Task: estimate the r2SCAN meta-GGA result for ordered Zr0.5Ti1.5Mo3Cr (R3m).
Answer: atomic volume 16 Å³ per atom

Q: What does BLYP give for ordered WSi0.75Ge1.25 (Imm2) (remark: doubtful: it includes the strain energy of another functional's geometry)?
A: The enthalpy of formation is 0.3 eV per atom.

Q: What does DD-r²SCANH give for Mg2Se4Sn (I-42m) (with the lattice vectors of Mg2GeSe4)?
A: The calculated lowest direct bandgap is 3.259 eV.

Task: estimate the r2SCAN meta-GGA result for CuScSe2 (C2/m).
Answer: elastic-constant Debye temperature T_D 296.9 K

Q: What does GFN1-xTB (tight binding) give for TiSi3C4 (P3m1) (+2.4% uniaxial strain along [0001], other dimensions held)?
A: The calculated band gap is 0.4 eV.

Q: What does r2SCAN meta-GGA give for Co3Rh2Ta3 (Amm2)?
A: The atomic volume is 14 Å³ per atom.

Q: What does HSE06 hybrid DFT give for Al2HfMgN4 (P2/m)?
A: The calculated band gap is 1.9 eV.

Task: estimate the r2SCAN meta-GGA result for beta-O7Si2Y2 (remark: without LO-TO splitting).
Answer: maximum zone-center phonon frequency (no LO-TO splitting) 1082 cm^-1

Task: estimate the PET-OMat-S (machine-learned potential) result for LaTaN2O (Pmc21).
Answer: atomic volume 14 Å³ per atom

Task: estimate the HISS+SOC result for ordered Al0.25In0.25Ga0.5As0.75Sb0.25 (Amm2) (+1.5% (001) biaxial strain).
Answer: atomic volume 26 Å³ per atom

Task: estimate the DFT (PBEsol) result for BaCuZn2Ga (Imm2) (on the lattice of BaAgZn2Ga).
Answer: DOS within ~0.2 eV of E_F 0.516 states/eV per atom, intraband plasma frequency ω_p (isotropic average) 4.152 eV and ⟨ρλ⟩ (orientational average) 18.51 10⁻¹⁶ Ω m²

Q: What does PET-OMat-S+D3(BJ) (machine-learned potential) give for tetradymite-type Bi2Se2Te (under biaxial strain of +1.5% in the (0001) plane, other dimensions fixed)?
A: The E_strained − E_unstrained is 3.755 meV/atom and the average in-plane stress (tensile positive) is 1.272 GPa.